Task: estimate the HSE06+D3(BJ) result for Br6K2Th (P-31m, No. 162) (-1% strain applied along the [11-20] axis).
Answer: lowest optical phonon at the zone centre (negative if imaginary) -29.15 cm⁻¹